Calculated properties

Calculations on GdWMoB6 (space group Pmma) with r²SCAN yield an elastic shear modulus of 186 GPa and an elastic modulus of 446 GPa.
With GGA-PBE, we obtain for Au2La (space group P6/mmm, hexagonal) an elastic shear modulus of 14 GPa and an elastic modulus of 41 GPa.
Calculations on F2Pd (space group P21/c, monoclinic) with r²SCAN yield an elastic shear modulus of 29.9 GPa and an elastic modulus of 82 GPa.
With r²SCAN, we obtain for Ag4Ca3Pb2 (space group P-6m2, hexagonal) an elastic shear modulus of 24 GPa and an elastic modulus of 61 GPa.